Computed values

r2SCAN meta-GGA gives Cs2AuCdO (P21/m) a formation energy per atom of -0.76 eV atom⁻¹. r2SCAN meta-GGA gives the point defect V_{Ge}^{0} (site 4 of 4) in Sn5Ge7 (No. 3) (24-atom supercell) a density of states N(E) averaged over approximately EF ± 0.4 eV of 0.237 states/eV per atom.